Computed values

Q: What does HSE06 give for O vacancy with 2 added H atoms near the monoclinic HfO2(001)/amorphous SiO2 interface (d = 5.9 Å from interface 1 into m-HfO2) (remark: one site in one model; a metastable level; its depth differs with its charge; this method missed its lab check)?
A: The ε(+2/+1) − E_VBM (monoclinic HfO2) is 5.14 eV, the ε(+1/0) − E_VBM (monoclinic HfO2) is 3.09 eV, the ε(0/-1) − E_VBM (monoclinic HfO2) is 5.41 eV, the ε(-1/-2) − E_VBM (monoclinic HfO2) is 5.14 eV and the ε(-2/-3) − E_VBM (monoclinic HfO2) is 5.60 eV.